Calculated properties

Compound; Symmetry; Theory; Result
KCuHfSeS2; Cmcm; r2SCAN meta-GGA; "shortest Cu–S bond length 2.27 Å; shortest Cu–Se bond length 2.43 Å; shortest Hf–S bond length 2.57 Å; shortest K–Se bond length 3.26 Å"
Al4 Co3 Pd1; P4/mmm, tetragonal; r2SCAN meta-GGA; "unscreened intraband plasma energy 4.21 eV; lowest volume plasmon energy E_p 19.22 eV; α_s (opaque sample) 46 %; luminous transmittance of a 10 nm thick film 36 %; average imaginary part of the interband relative permittivity (800–2500 nm) 25"
Ba1 Cd1 P1 Sb1 Sr1; Cmc21, orthorhombic; r2SCAN+rVV10; "V_zz(Ba) 7.62 ×10²¹ V/m²; asymmetry parameter of the electric field gradient at Ba 0.64; Ba quadrupolar coupling magnitude 43.5 MHz; highest-frequency Ba NQR line 23.2 MHz; V_zz(Sr) -2.09 ×10²¹ V/m²; asymmetry parameter of the electric field gradient at Sr 0.42"
O12 P4 V1; C2/m, monoclinic; r2SCAN+U; "electron DOS mass m_de 15 m₀; effective density of states in the conduction band at 300 K 1.4e+21 cm^-3; energy distance to the next-lowest conduction band with the same spin orientation 0.00 eV; absolute energy difference between the majority- and minority-spin conduction band edges 0.81 eV; m_h 6.6 m₀; m_dh* 8.0 m₀"